DFT results

We ran DFT (PBEsol) on tetragonal Al₂Pt₅Mg (space group #139) and found that its formation enthalpy is -0.86 eV/atom. When cubic AgTi (space group #221) is calculated with MACE-MPA-0 (machine-learned potential), the compression modulus is 102 GPa. We ran r2SCAN+rVV10 on NiSe2 (space group C2/m) and found that its N(E) within ~0.2 eV of EF is 0.530 states/eV per atom. We ran MS-PBEl on tetragonal RhTi₂ (space group #139) (+3% uniaxial strain along [001], other dimensions held) and found that its N(E) within ~0.2 eV of EF is 0.456 states/eV per atom, its mean Fermi velocity ⟨vF⟩ is 4.156 10⁵ m/s, its strain-induced change in total energy is 8.702 meV per atom and its tension-positive uniaxial stress is 6.293 GPa.